Computed values

When the 12 non-hydroxyl O atoms (those within 4 Å of the defect) at interstitial H (charge -1; as a hydroxyl; nearest metals Ga at 2.4 Å, Zn at 2.5 Å, Zn at 2.6 Å, Zn at 2.7 Å and Ga at 2.9 Å) in amorphous 1:3:6 indium-gallium-zinc oxide is calculated with r²SCAN (remark: not checked against measurements; a learned potential made the glass; metals trap two of the electrons, and in HSE06 such forms are almost never as stable as charge +1; includes a lasting rearrangement of the glass; without the cell's charged background, about 0.2 eV higher per unit of positive charge), the mean O 1s binding energy shift in the initial-state approximation, relative to the same atoms without the defect is -0.05 eV.

We ran r²SCAN on the 8 non-hydroxyl O atoms (those within 4 Å of the defect) at interstitial H (charge -1; as a hydroxyl; nearest metals In at 2.4 Å, In at 2.6 Å, Zn at 2.6 Å, In at 2.6 Å and In at 3.3 Å) in amorphous 2:1:1 indium-gallium-zinc oxide (remark: not checked against measurements; a learned potential made the glass; it may ionize in a larger cell; metals trap two of the electrons, and in HSE06 such forms are almost never as stable as charge +1; without the cell's charged background, about 0.2 eV higher per unit of positive charge) and found that its mean O 1s binding energy shift in the initial-state approximation, relative to the same atoms without the defect is -0.18 eV.

When the 12 non-hydroxyl O atoms (those within 4 Å of the defect) at interstitial H (charge +1; as a hydroxyl; nearest metals Ga at 2.4 Å, Ga at 2.5 Å, Ga at 3.0 Å, Ga at 3.3 Å and Ga at 3.4 Å) in Ga2O3 with an amorphous structure is calculated with r²SCAN (remark: not checked against measurements; a learned potential made the glass; without the cell's charged background, about 0.2 eV higher per unit of positive charge), the mean O 1s binding energy shift in the initial-state approximation, relative to the same atoms without the defect is 0.15 eV.

We ran r²SCAN on the 11 O atoms (those within 4 Å of the defect) at an O vacancy (charge +2; the missing O was bonded to 2 In and 2 Ga; nearest metals Ga at 2.2 Å, In at 2.3 Å, Ga at 2.3 Å, In at 2.7 Å and Zn at 3.0 Å) in amorphous InGaZnO4 (remark: not checked against measurements; a learned potential made the glass; includes a lasting rearrangement of the glass; without the cell's charged background, about 0.2 eV higher per unit of positive charge) and found that its mean O 1s binding energy shift in the initial-state approximation, relative to the same atoms without the defect is 0.24 eV.